First-principles data

## MoTi2Ta2P5 in P-6m2, #187
LDA+SOC results
electronic DOS in a window of about ±0.2 eV centered on the Fermi energy: 0.781 states/eV per atom
largest single-site spin moment (m_max): 0.001 μB

## δ-Al3Pd2 in P-3m1, #164, external pressure of 4.5 GPa
optB88-vdW results
electronic DOS in a window of about ±0.2 eV centered on the Fermi energy: 0.233 states/eV per atom